Crystal  Space group  Method  Result
Pa8Ni6In  R-3, rhombohedral  DFT-r2SCAN  volume per atom 19.6 A^3/atom
potassium metatitanate  Cmcm, orthorhombic  DFT-r2SCAN  ΔE for K2O(s) release 2.14 eV per formula unit